DFT results

HISS gives an O-vacancy defect with NH added, near the a-HfO2/a-In2O3 heterointerface (at a depth of 5.4 Å in amorphous HfO2 from interface 1) (remark: one site in one model; a nearby site is lower; a lower state of another sort isn't counted; a lower structure may be missing; the passivant doesn't stay bonded at the defect; includes a wider rearrangement of the stack; an unsure charge correction; its depth differs with its charge; not checked against measurements) a passivation energy relative to N2 and H2 molecular reservoirs (negative = exothermic), E_F at midgap of amorphous In2O3 of -1.67 eV and a passivation reaction energy ΔE (reactant NH3, product H2, negative if exothermic), E_F at amorphous In2O3 midgap of -0.44 eV.
r2SCAN gives a three-N-backbonded Si dangling bond plus NH2 near the interface between Si3N4 and the polar faces of GaN (a-Si3N4/GaN(000-1) N-face, interface 2, 5.1 Å into the a-Si3N4) (remark: one site in one model; the site was built around H, so may be tight; a lower structure may be missing; not checked against measurements) a ΔE of passivation with N2 and H2 molecular references at E_F = E_midgap(GaN), negative = exothermic of -2.75 eV and a passivation energy E_pass (NH3 in, 1/2 H2 out, negative = exothermic) at midgap Fermi level of GaN of -1.76 eV.
HISS predicts that an O vacancy with added NH near the interface of SiO2 on Si(001) (model 2) (at a depth of 5.2 Å in amorphous SiO2 from interface 1) (remark: one site in one model; not checked against measurements) has a passivation reaction energy (negative if exothermic) exchanging atoms with N2 molecules and H2 molecules at a Fermi level at mid-gap of Si of -3.69 eV and a reaction energy of passivation by NH3 with H2 released (negative if exothermic), E_F at mid-gap of Si of -2.47 eV.